First-principles data

According to DFT (r2SCAN), K2Pt3SnSe6 (space group P-3m1, No. 164) has a ΔH_f of -0.79 eV/atom.